DFT results

Task: estimate the r2SCAN result for SrNbVO₆(101̄0) surface in #143 (half a plane of SrO₂ termination above V, from the bulk band edges).
Answer: ionization potential (IP) 7.0 eV